Calculated properties

r²SCAN run on Sc3Cr2Mn7 [C2] finished: mean Bader charge (Sc) = 1.47 e, mean Bader charge (Cr) = -0.18 e, mean Bader charge (Mn) = -0.58 e
r²SCAN run on Ga5Al4 [I4/mmm] finished: electrons per atom (filled shells, Ga 4s) = 1.2, band centre from the Fermi level (filled shells, Ga 4s) = -5.47 eV, electrons per atom (filled shells, Ga 4p) = 1.9, band centre from the Fermi level (filled shells, Ga 4p) = -4.54 eV, electrons per atom (filled shells, Al 3p) = 1.9, band centre from the Fermi level (filled shells, Al 3p) = -4.80 eV
r2SCAN+rVV10 run on Li2TlAsBr6 [R-3] finished: quadrupole coupling size (Br) = 205 MHz, highest NQR line (Br) = 103 MHz
r²SCAN run on Hf2Nb2Rh [I4/mmm] (remark: metallic, and in good metals electrons carry most of the heat) finished: bulk over shear modulus = 2.84, longitudinal sound speed = 4.51 km/s, transverse sound speed = 2.21 km/s, mean sound speed = 2.48 km/s, Debye temperature = 280 K, minimum lattice thermal conductivity = 0.72 W/(m K)
r²SCAN run on TiPd3In [C2/c] finished: states at the Fermi level per eV per atom of its element (Ti 3d) = 1.33, states at the Fermi level per eV per atom of its element (Pd 4d) = 0.21, states at the Fermi level per eV per atom of its element (In 5s) = 0.030, states at the Fermi level per eV per atom of its element (In 5p) = 0.39
r2SCAN+U shifted to the HSE06 gap run on MnFe2F6 [P42/mnm] finished: onset of direct absorption at 1 per μm = 4.89 eV, theoretical onset above band gap = 1.32 eV, onset of direct absorption at 10 per μm = 5.49 eV, direct absorption at 589 nm = 0.00 per μm, efficiency of an ideal solar cell 0.5 μm thick by direct absorption = 0.0 %
r2SCAN+U run on NiB4O7 [P6522] finished: energy of formation = -2.42 eV per atom
r2SCAN+rVV10 run on C9H12F9OP [R3c] finished: theoretical band gap = 6.35 eV
r²SCAN run on Y6C2ON2 [C2/m] finished: electrons per atom (filled shells, Y 4d) = 1.7, band centre from the Fermi level (filled shells, Y 4d) = -2.49 eV, electrons per atom (filled shells, C 2p) = 3.4, band centre from the Fermi level (filled shells, C 2p) = -1.57 eV, electrons per atom (filled shells, O 2p) = 4.9, band centre from the Fermi level (filled shells, O 2p) = -5.20 eV
r²SCAN run on NaLiReF6 [P-31c] finished: volume = 12.7 Å³ per atom
r²SCAN run on Pd5TlTe [P4/mmm] finished: volume = 17.9 Å³ per atom
r2SCAN+U+rVV10 shifted to the HSE06 gap run on LiTlFeBr4 [I-4] finished: refractive index at 589 nm (across c) = 1.98, refractive index at 589 nm (along c) = 1.91